Calculated properties

amorphous SiO2 with 4.1 OH per nm², TiI4 adsorbed, 1.45 nm² cell; HSE06-D3(BJ)//r2SCAN+rVV10 (remark: not checked against measurements; one patch of a glass that a learned potential made; the slab has a lower form); adsorption energy for molecular (undissociated) adsorption, negative if favourable: -1.07 eV